Calculated properties

We ran optB88-vdW//r2SCAN+rVV10 on the reaction Hf(NMe2)4 → C8H23HfN4* + H* (by C-H scission, on the surface's metal atoms; Hf(NMe2)4 = tetrakis(dimethylamido)hafnium) at a full inhibitor layer of aniline (bound by aniline → C6H6N* + ½ H2; 4.0 per nm²) on Ru(0001)-(2×2)-O (0.25 ML, hcp sites) (surface cell area 1.76 nm²) (remark: not checked against measurements; a product has no bond to the surface, and might desorb) and found that its reaction energy to the adsorbed products, relative to the separated reactants is 0.10 eV.
When MoCl5 adsorbed on a full inhibitor layer of butanethiol (bound by BuSH + NH2* → C4H9S* + NH3; 3.4 per nm²), less one molecule per cell, on (2×1)-reconstructed Si(100) with each dimer capped by one NH2 and one H (NH2 groups all on the same side of the row) (supercell area 1.18 nm², p_gas = 10 Pa) is calculated with transition-state theory on rev-vdW-DF2//r2SCAN+rVV10 (remark: not checked against measurements; with estimated vibrations), the log10 of the equilibrium site occupancy (fraction of sites) by the intact molecule at 400 °C, neglecting reactions is -6.1.
We ran transition-state theory on HSE06-D3(BJ)//r2SCAN+rVV10 on the reaction O-H* + Co(iPr-amd)2 → O-Co(iPr-amd)* + HiPr-amd (Co(iPr-amd)2 = bis(N,N'-diisopropylacetamidinato)cobalt) at a full inhibitor layer of (dimethylamino)trimethylsilane (bound by SiMe3(NMe2) + H* → SiC3H9* + C2H7N; 2.8 per nm²), less one molecule per cell, on a-SiO2 with an OH site density of 4.1 sites/nm² (supercell area 1.45 nm², p_gas = 10 Pa) (remark: not checked against measurements; one patch of a glass that a learned potential made; the slab has a lower form; with estimated vibrations) and found that its log10 of the net turnover frequency in s⁻¹ at 150 °C, neglecting competing reactions is -1.5, its log10 of the net turnover frequency in s⁻¹ at 250 °C, neglecting competing reactions is -2.2 and its log10 of the net turnover frequency in s⁻¹ at 350 °C, neglecting competing reactions is -2.7.
We ran rev-vdW-DF2//r2SCAN+rVV10 on the reaction [C6H5N]H* + AlEt3 → [C6H5N]AlEt2* + C2H6 (AlEt3 = triethylaluminium) at a full inhibitor layer of aniline (bound by aniline → C6H6N* + ½ H2; 2.7 per nm²) on bare W(110) (1.48 nm² cell) (remark: not checked against measurements) and found that its saddle-point energy relative to the isolated reactants is -0.05 eV, its Ea from the adsorbed state is 1.08 eV, its reaction energy to the adsorbed products, relative to the separated reactants is -1.52 eV and its overall energy change of reaction from isolated reactants to isolated products is -1.18 eV.
When the reaction Mo(C6H6)2 → Mo(C6H6)* + C6H6* on bare Cu(111) (0.88 nm² cell, gas at 10 Pa) is calculated with transition-state theory on r2SCAN+rVV10 (remark: this method missed its lab check on sticking probabilities; a lower path may exist; crowded by its periodic images; with estimated vibrations), the log10 of the prefactor of the reaction from the adsorbed state in s⁻¹ at 250 °C is 13.1 and the log10 of the rate constant from the adsorbed state in s⁻¹ at 250 °C is 0.2.
When the reaction [C2H3O2]H* + Ru(EtCp)2 → [C2H3O2]Ru(EtCp)* + EtCpH (Ru(EtCp)2 = bis(ethylcyclopentadienyl)ruthenium) at a full inhibitor layer of acetic acid (bound by AcOH + OH* → C2H3O2* + H2O; 3.9 per nm²) on a-Ta2O5 with an OH site density of 4.7 sites/nm² (supercell area 1.27 nm², p_gas = 10 Pa) is calculated with transition-state theory on HSE06-D3(BJ)//r2SCAN+rVV10 (remark: not checked against measurements; one patch of a glass that a learned potential made; the reference layer relaxed to a lower form; the slab has a lower form; with estimated vibrations), the log10 k_des (k_des in s⁻¹) for the gaseous product at 250 °C is 11.4.
We ran transition-state theory on r2SCAN+rVV10 on the reaction [C4H10Si]H* + Ru(EtCp)2 → [C4H10Si]Ru(EtCp)* + EtCpH (Ru(EtCp)2 = bis(ethylcyclopentadienyl)ruthenium) at a full inhibitor layer of butylsilane (bound by SiH3(nBu) → SiC4H11* + ½ H2; 5.6 per nm²) on TiN (100), bare (supercell area 1.78 nm², p_gas = 10 Pa) (remark: not checked against measurements; from a constrained structure, not a true saddle; other bonds change too; with estimated vibrations) and found that its log10 of the prefactor of the reaction from the adsorbed state in s⁻¹ at 250 °C is 13.5 and its log10 of the rate constant from the adsorbed state in s⁻¹ at 250 °C is -58.9.
We ran rev-vdW-DF2//r2SCAN+rVV10 on the reaction acetone → acetone* (bound by its C and its O) on a-HfO2 with an OH site density of 6.7 sites/nm² (surface cell area 1.19 nm²) (remark: r2SCAN+rVV10 missed its lab check on barriers; one patch of a glass that a learned potential made) and found that its Ea from the adsorbed state is 0.50 eV and its saddle-point energy relative to the isolated reactants is -0.39 eV.